germanium-I, P–vacancy pair (E center), M_tot = 1 μ_B at q = -2, M_tot = 0 μ_B at q = -3 / HISS (remark: such values missed their lab check) / spectral width of the emission at T = 0 K (h⁺ capture, initial q = -3): 0.05 eV
reactant complex of the gas-phase insertion WH2Cp2 + GeH2 → WH(GeH3)Cp2, spin singlet / PW6B95-D3(BJ)//ωB97X-D3(BJ) (remark: not checked against measurements) / relative enthalpy at 298 K (vs. separated reactants): -98.6 kJ mol⁻¹
HfZrO4 (Pc), W on Hf's site next to Y on Hf's site, polar orthorhombic phase, Hf and Zr in alternate (001) planes, charge 0, spin 1/2, about C1 symmetry, nucleus: Zr with 7 O at 2.03 to 2.27 Å, 3.49 Å from the atom with the most spin / PBEsol on HSE06 geometries (remark: hardly checked against measurements for such a metal; the isotropic part is numerically unsure by about 3 MHz; the isotropic part lacks core polarization) / ⁹¹Zr Fermi contact term A_iso: -9.47 MHz
gas-phase reaction Ru(C2H5)Cp(CO)2 + Si(O)(OSiH3)2 → Ru(OSi(OSiH3)2(CH2CH3))Cp(CO)2, second reactant: a molecular model of a silanone, which is an Si=O; surface modeled: silica / transition-state theory with Eckart tunneling on ωB97M-V//ωB97X-D3(BJ) (remark: not checked against measurements; overstated, as the saddle lies below the reactants) / log10(k_∞/cm³ molecule⁻¹ s⁻¹) at 100 °C: -16.1 / log10(k_∞/cm³ molecule⁻¹ s⁻¹) at 200 °C: -16.2 / log10(k_∞/cm³ molecule⁻¹ s⁻¹) at 300 °C: -16.2 / log10(k_∞/cm³ molecule⁻¹ s⁻¹) at 400 °C: -16.2
pristine Rh(111), surface Rh atom (bonded to 9 Rh, and to W of the adsorbate; 0.1 Å above the adsorbate-free surface's top heavy atom; one of 2 alike) beside the adsorbed product of the step WCl4* → WCl3* + Cl* (earlier: WCl5 dissociates at its bond to Cl), adsorbate coverage of 1.01 per nm² / r2SCAN on r2SCAN+rVV10 geometries (remark: the product may have lower forms) / Bader atomic charge q(Rh) in the electronic ground state: -0.20 e / final-state partial charge on Rh from Bader analysis, including the charge of the core hole: -0.29 e / CLS_max − CLS_min for Rh 3d5/2 over like atoms (initial state): 0.29 eV
B ingress at the Al-terminated (100) face of NiAl, boron at 1.5 atoms per nm², moving from its lowest energy minimum at depths up to 2.15 Å to its lowest at depths of 2.15 to 4.3 Å / RPBE + harmonic transition-state theory on rescaled rev-vdW-DF2 geometries and vibrations (remark: not checked against measurements; a host atom moved far off its site; metastable, as a structure with a displaced host atom lies lower; run without spin, though it may be magnetic; a lower route may have been missed) / log₁₀ rate constant (s⁻¹) at 200 °C: 3.8 / log₁₀ rate constant (s⁻¹) at 300 °C: 5.4 / log₁₀ rate constant (s⁻¹) at 400 °C: 6.5
OsAl (Pm-3m), Be migration by the vacancy mechanism, on Al's site, paired with a vacancy of Al / PBEsol on r2SCAN geometries (remark: not checked against measurements; an upper bound; activation energies built on it missed their lab check) / migration energy for three-dimensional diffusion: 3.63 eV / maximum saddle-point energy of the dopant-moving jumps, with the lowest dopant–vacancy pair as zero: 3.10 eV
bare Ru(0001) surface, band of the Mo-Cl stretch of Cl bonded to Mo and Ru (one mode per cell) at the reacting site before the step MoCl3* → MoCl2* + Cl* (earlier: MoCl5 dissociates at its bond to Cl, then the fragment gives Cl to the face), supercell cross-section 1.0 nm² / r2SCAN+rVV10 (remark: other bonds also changed, which the equation doesn't show) / d_avg of the bonds involved in the stretching mode: 2.348 Å / Cartesian force constant of the bonded pair projected onto the bond axis: 8.3 eV/Å²
the gas-phase reaction Ru(cymene) + C6H5OH → RuH(OC6H5)(cymene), second reactant: a molecular model of a phenolic hydroxyl; surface modeled: an oxidised carbon mask, or a resist; cymene: p-cymene / ωB97M-V//ωB97X-D3(BJ) (ωB97X-V for some structures) (remark: another of the model's groups binds in the highest saddle, which may lie too low) / Eckart tunnelling factor κ for the highest singlet-path TS at 100 °C: 1 / Eckart tunnelling factor κ for the highest singlet-path TS at 200 °C: 1 / Eckart tunnelling factor κ for the highest singlet-path TS at 300 °C: 1 / Eckart tunnelling factor κ for the highest singlet-path TS at 400 °C: 1
pristine Mo(110), surface Mo atom (bonded to 10 Mo, and to 2 C and O of the adsorbate; 0.1 Å above the adsorbate-free surface's top heavy atom) beside intact adsorbed 2,2,6,6-tetramethyl-3,5-heptanedione (enol), adsorbate coverage of 0.65 per nm² / r2SCAN on r2SCAN+rVV10 geometries / Bader atomic charge q(Mo) in the electronic ground state: 0.28 e / final-state partial charge on Mo from Bader analysis, including the charge of the core hole: -0.17 e
GeO2 (amorphous), reaction Ge-O + NH3 → Ge-NH2 + H-O of one molecule with one Ge-O bond, one typical bond, r = 1.77 Å, θ(Ge–O–Ge) = 113°, nearest neighbors of attacked Ge: 4 O, of leaving O: 2 Ge / r2SCAN+rVV10 (remark: a learned potential made the glass; the attacked bond doesn't fully break) / calculated zone-centre energy gap of the cell at the reaction's saddle point: 2.47 eV / calculated cell bandgap at the Γ point after the reaction: 3.18 eV
β-silicon nitride, complex formed by a Si-on-N antisite and a Ge atom occupying a Si lattice site, charge state +2, Cs symmetry / RPBE at r2SCAN's lattice / interatomic distance d_Si–N from the defect Si, averaged over 3 adjacent N atoms: 1.708 Å